Simulation summary

r2SCAN meta-GGA run on Li12Ag6In in R-3, (0001) surface finished: specific surface energy = 0.67 J/m2
r2SCAN, against HSE06's band edges run on rhombohedral MgB9N in R-3m, no. 166, Co_B defect finished: position of the defect's donor level below E_CBM = 1.85 eV, acceptor energy level EA measured from the top of the valence band = 1.74 eV, energy separation between the deepest defect level and the nearest band edge = 0.63 eV, photon energy ħω_max at the maximum of the defect emission band = 1.37 eV, classical energy barrier to non-radiative capture at the defect = 1.29 eV
r2SCAN+rVV10 run on rhombohedral CaSb2Te4 in R-3m, no. 166 finished: magnetic moment per atom = 0.00 μB/atom
r2SCAN meta-GGA run on (01-2) triclinic Mg16Sn8Ge8SbP31 surface in P1, no. 1 (remark: may be polar) finished: specific surface energy = 0.89 J/m2
r2SCAN+rVV10 run on Ca2GaSe4 in P21/c finished: average volume per atom = 24.9 Å3/atom
HSE06 hybrid DFT run on tetragonal BeGa2S4 in I-4, no. 82 finished: calculated bandgap energy = 3.88 eV
GW (G0W0@r2SCAN) run on orthorhombic Sn3GeO8 in Immm, no. 71, start: r²SCAN finished: calculated bandgap energy = 3.37 eV
r2SCAN meta-GGA run on Ti2AuAl in P4/mmm, (111) surface finished: specific surface energy = 1.76 J/m2